stishovite (SiO2) by LDA (remark: doubtful: it includes the strain energy of another functional's geometry) -> total energy with respect to the P6322 structure -30.29 meV/atom